Simulation summary

r²SCAN+rVV10 gives a free-standing (001) film of 6 cation layers cut from polar orthorhombic (Pca21) Hf0.5Zr0.5O2 (polar axis c, Hf and Zr in alternate planes, with 1 × (O replaced by 2 Cl) on each face per 26 Å² cell, faces named by its polarization as cut) (remark: not checked against measurements; the film left that phase as it relaxed, and what it became depends on the search) an effective coordination number in cation layer 1, counted from the positively polarized surface of 5.4, an effective coordination number in cation layer 2, counted from the positively polarized surface of 6.6, an effective coordination number in cation layer 3, counted from the positively polarized surface of 6.8, an effective coordination number in cation layer 4, counted from the positively polarized surface of 6.8, an effective coordination number in cation layer 5, counted from the positively polarized surface of 6.7 and an effective coordination number in cation layer 6, counted from the positively polarized surface of 6.2.
r²SCAN+rVV10 gives a free-standing (001) film of 8 cation layers cut from non-polar orthorhombic (Pbcn) HfO2 (indexed on a 4.9 × 5.7 × 5.2 Å cell, bare) (remark: not checked against measurements) a CN_eff (cation layer 1 from the surface, two-face average) of 4.6, a CN_eff (cation layer 2 from the surface, two-face average) of 5.9, a CN_eff (cation layer 3 from the surface, two-face average) of 5.9 and a CN_eff (cation layer 4 from the surface, two-face average) of 5.9.
r²SCAN+rVV10 predicts that a free-standing (010) slab of antipolar orthorhombic (Pbca) ZrO2 with 6 cation layers (indexed on a 10.1 × 5.3 × 5.1 Å cell, bare) (remark: not checked against measurements) has a CN_eff (cation layer 1 from the surface, two-face average) of 5.2, a CN_eff (cation layer 2 from the surface, two-face average) of 6.7 and a CN_eff (cation layer 3 from the surface, two-face average) of 6.8.